Simulation summary

1. CaGa₂Mg₅ (Immm, orthorhombic): DFT-r2SCAN shear modulus 23.1 GPa, tensile modulus 58.7 GPa, Poisson's coefficient ν 0.27, ρ_calc 2.71 g/cm3, bulk modulus −V(∂P/∂V) 42.6 GPa, universal anisotropic index 2.8
2. B₁₁Ta₈ (Imm2, orthorhombic): DFT-r2SCAN shear modulus 229 GPa, tensile modulus 549 GPa, Poisson's coefficient ν 0.20, ρ_calc 13.2 g/cm3, bulk modulus −V(∂P/∂V) 303 GPa, universal anisotropic index 0.11
3. AlMnPtRu (F4̄3m, cubic): DFT-r2SCAN shear modulus 107 GPa, tensile modulus 274 GPa, Poisson's coefficient ν 0.28, ρ_calc 11.3 g/cm3, bulk modulus −V(∂P/∂V) 206 GPa, universal anisotropic index 0.27
4. Rh3Sn7 (Im-3m): DFT-r2SCAN shear modulus 49.5 GPa, tensile modulus 129 GPa, Poisson's coefficient ν 0.31, ρ_calc 9.07 g/cm3, bulk modulus −V(∂P/∂V) 111 GPa, universal anisotropic index 0.12